First-principles data

Calculations on monoclinic Ni₅Ir₂Mn₂ [C2/m] with DFT-LDA yield a magnetic moment of 0.66 μB/atom.